DFT results

Ge2STe in R3m, (10-10) in-plane biaxial strain of +1.5% | HSE06@PBE | calculated band-gap energy 0.44 eV